Simulation summary

- P4/nmm BiOCl(001) on P4/nmm SnO(001): r²SCAN+rVV10 with HSE06 band edges valence band offset of BiOCl with respect to SnO -3.49 eV, conduction band offset of BiOCl with respect to SnO -0.372 eV
- NaBr(100) (Fm3̄m) grown on Al₂O₃(100) (C2/m): r²SCAN+rVV10 with HSE06 band edges valence band offset of NaBr with respect to Al₂O₃ 0.889 eV, conduction band offset of NaBr with respect to Al₂O₃ -0.412 eV
- CdF₂(111) (Fm3̄m) grown on PbTi₃O₇(001) (P2₁/m): r²SCAN+rVV10 with HSE06 band edges valence band offset of CdF₂ with respect to PbTi₃O₇ -3.03 eV, conduction band offset of CdF₂ with respect to PbTi₃O₇ -1.09 eV
- Sr₃BiN(110) (Pm3̄m) grown on Sr₃GeO(100) (Pnma): r²SCAN+rVV10 with HSE06 band edges valence band offset of Sr₃BiN with respect to Sr₃GeO -0.152 eV, conduction band offset of Sr₃BiN with respect to Sr₃GeO -0.0851 eV